Simulation summary

Q: What does TM give for monoclinic YIn₄ intermetallic in P2₁/m?
A: The average DOS within approximately ±0.2 eV of the Fermi level is 0.405 states/eV per atom.

Task: estimate the PBEsol result for hexagonal chromium iron nitride (Cr₂FeN) in P6₃/mmc.
Answer: bulk modulus B0 301 GPa

Task: estimate the PET-OMat-S (machine-learned potential) result for orthorhombic Sc₈SnGe₃N₂ in Amm2.
Answer: ΔEf -1.08 eV/atom

Task: estimate the r²SCAN result for NpOs2Si2 in I4/mmm (remark: doubtful).
Answer: bulk modulus B0 174 GPa

Q: What does HSE06 give for hexagonal sodium niobium telluride (NaNbTe₂) in P-6m2?
A: The atomic volume is 25.2 Å³ per atom.

Q: What does PBEsol give for InAl5P2Bi4 in Cm?
A: The ΔEf is -0.01 eV/atom.

Task: estimate the PBEsol result for NaLaZr2O6 in R3 (remark: without LO-TO splitting).
Answer: highest Γ-point phonon frequency 776 cm^-1

Task: estimate the HSE06+D3 result for monoclinic ScSb₃Se₄TeS in Pm (at 1.5 GPa).
Answer: theoretical energy band gap 0.55 eV

Task: estimate the r²SCAN result for trigonal palladium gold telluride (Pd₂AuTe₆) in P-31c.
Answer: atomic volume 25.3 Å³ per atom

Task: estimate the PBEsol result for Ta2CrFe in P42/mmc.
Answer: magnetization M 0.05 μB/atom

Task: estimate the PET-OMat-S (machine-learned potential) result for Cu2NiSn3 in Cmmm.
Answer: polycrystalline shear modulus in the Voigt-Reuss-Hill approximation 29.31 GPa, Young's modulus (Voigt–Reuss–Hill average) 79.36 GPa, ν_VRH 0.354, speed of sound (longitudinal, polycrystalline) 4.030 km/s, shear sound speed (polycrystalline) 1.917 km/s and elastic Debye temperature θD 241.4 K

Task: estimate the SevenNet-l3i5 (machine-learned potential) result for tetragonal K₂NaSnOF₅ in I4mm.
Answer: wavenumber of the lowest-lying optical phonon at the Brillouin zone centre (negative if imaginary) -70.44 cm^-1

Q: What does PET-OMat-S (machine-learned potential) give for tetragonal Zr₄CrMn₃ intermetallic in P4/mmm?
A: The polycrystalline shear modulus in the Voigt-Reuss-Hill approximation is 38.95 GPa, the Young's modulus (Voigt–Reuss–Hill average) is 105.6 GPa, the single-crystal elastic constant C11 is 204.7 GPa, the single-crystal elastic constant C12 is 79.13 GPa, the single-crystal elastic constant C13 is 81.13 GPa and the single-crystal elastic constant C33 is 207.3 GPa.

Task: estimate the MACE-MPA-0 (machine-learned potential) result for monoclinic barium yttrium oxide (Ba₂Y₂O₅) in C2/m.
Answer: ΔEf -3.18 eV/atom

Q: What does PET-OMat-S (machine-learned potential) give for orthorhombic Nb₄Co₃Ni intermetallic in Amm2?
A: The wavenumber of the lowest-lying optical phonon at the Brillouin zone centre (negative if imaginary) is -40.84 cm^-1.

Task: estimate the HSE06+D3(BJ) result for VBr2I in Ama2 (spins parallel).
Answer: max. atomic spin moment ms 1.949 Bohr magnetons